Compound  System  Functional  Remark  Result
amorphous InGaZnO4 with a surface OH density of 6.9 nm⁻²  surface Ga atom (bonded to 5 O; 4.4 Å below the adsorbate-free surface's top heavy atom) beside reacted SiH2I2 (split into SiH2 (on O), I (on Zn) and I (on In)), coverage 0.86 per nm²  r2SCAN ΔSCF on r2SCAN+rVV10 geometries  its lab check passed, but had no case like this; one small patch, and a learned potential made the glass; the surface is metastable, as it has a lower form; its calibration, in a metal, may not carry over; other products may be lower  core-level Ga 2p3/2 binding energy (from the vacuum level of the adsorbate-free surface, calibrated to one measured line) 1121.95 eV
a Si vacancy with added 2 H near the interface of HfO2/SiO2 on Si0.75Ge0.25(001) strained to Si  3.1 Å into the Si0.75Ge0.25 from interface 1, the upper (001) face of Si0.75Ge0.25 against SiO2  r²SCAN  one site in one model; the same calculation in HSE06 missed its lab check  transition level above valence band of Si0.75Ge0.25 (0/-1) 0.54 eV
Si2N2O glass  reaction Si-N + H2 → Si-H + H-N of one molecule with one Si-N bond, at one 1.69 Å bond picked as typical, with the attacked Si bonded to 1 O and 3 N, and the leaving N to 3 Si at angles of 90° and 156° to the bond  PBE0-D3(BJ) on r2SCAN+rVV10 geometries  barely checked against measurements; a learned potential made the glass; probably about 0.2 eV too low, to judge by coupled cluster on molecules; the attacked bond doesn't fully break  transition-state energy (relative to the free gas and the empty glass) 2.74 eV; activation barrier (from the molecule's lowest state beside the bond) 2.51 eV
CH2CHCH2 adlayer on the Ni/Si-terminated NiSi(111) surface  1.16 nm² cell  r2SCAN+rVV10//rev-vdW-DF2  not checked against measurements; the surface itself rearranges; lies above a mixture of thinner and denser layers in rev-vdW-DF2  mean formation energy per adsorbate (4.3 per nm², against CH4(g) and H2(g)) 2.38 eV
amorphous In-Ga-Zn oxide (In:Ga:Zn = 1:1:4)  Zn atom (neighbours O at 1.92, 1.99, 2.06 and 2.16 Å; nearest metal Ga at 2.88 Å; 2.24 Å from the defect) at an O vacancy (charge +2; the missing O was bonded to 1 Ga and 3 Zn; nearest metals Zn at 2.2 Å, Zn at 2.4 Å, Ga at 2.4 Å, Zn at 2.6 Å and Ga at 3.1 Å)  HSE06 ΔSCF on r2SCAN geometries  not checked against measurements; a learned potential made the glass; without the cell's charged background, about 0.2 eV higher per unit of positive charge  core-level Zn 2p binding-energy shift (relative to its element's mean in the defect-free film) 0.74 eV
amorphous indium gallium zinc oxide with an atomic ratio of In:Ga:Zn = 4:2:3  metal atom (of those within 4 Å) whose 1s level changes most at interstitial H (charge +1)  HSE06 ΔSCF on r2SCAN geometries  not checked against measurements; a learned potential made the glass; some sites include a lasting rearrangement of the glass  scatter (1σ) of the core-level Zn 2p binding-energy shift (over 11 sites where that is Zn) 0.23 eV
ZnO  vanadium replacing Zn, charge +2, spin 1/2, about Cs symmetry, nucleus: V with 4 O at 1.80 to 1.82 Å, part of the defect and with the most spin  DD-PBE0 on HSE06 geometries  -  net spin on the atom (in its Voronoi cell) 0.940 electrons
amorphous indium gallium zinc oxide with an atomic ratio of In:Ga:Zn = 3:1:2  In atom (bonded to 6 O; 3.69 Å from the defect) at an O vacancy holding two H (charge 0; as two H on metals; the missing O was bonded to 2 In, 1 Ga and 1 Zn; nearest metals In at 2.1 Å, In at 2.1 Å, Ga at 2.3 Å, Zn at 2.8 Å and Ga at 3.3 Å)  LAK on r2SCAN geometries  such values missed their lab check, which had only other elements; a learned potential made the glass; includes a lasting rearrangement of the glass; the sign means little, as η is near 1  quadrupole coupling C_Q of ¹¹⁵In 370 MHz
the reactant complex of the gas-phase ligand exchange Nb((CH3)3CN)(N(CH3)2)3 + AlCl3 → Nb((CH3)3CN)(N(CH3)2)2Cl + Al(N(CH3)2)Cl2  singlet  ωB97X-D3(BJ)  -  Al-N distance (bond that the reaction forms) 1.90 Å; Al-N Mayer bond order (bond that the reaction forms) 0.70
Pca2₁ ZrO2 with 12.5% La on cation sites, compensated by vacancies on 3.12% of O sites  stress-free, one quasi-random Zr28La4O62 cell, single domain, axis 1 the long one and 3 along the polarization as counted from fluorite  r²SCAN  not checked against measurements; the polar phase is strongly distorted  elastic constant C44 65 GPa; elastic constant C55 54 GPa; elastic constant C66 73 GPa
gas-phase reaction Co(iPr-amd)2 → CoH(iPr-amd) + CH3CH(CH3)NC(CH3)NC(CH3)CH3  iPr-amd: N,N'-diisopropylacetamidinate  optB88-vdW//PBE0-D3(BJ)  the same calculation in ωB97M-V missed its lab check on main-group barriers; the saddle lies below the separated products  activation enthalpy at 298 K (one step) 131.8 kJ/mol
post-reactive complex for AlH(CH3)2 + Si2Cl6 → Al(SiCl3)(CH3)2 + SiHCl3 (silylation, gas phase)  singlet  PW6B95-D3(BJ)//ωB97X-D3(BJ)  not checked against measurements  enthalpy at 298 K relative to the separated reactants -61.9 kJ/mol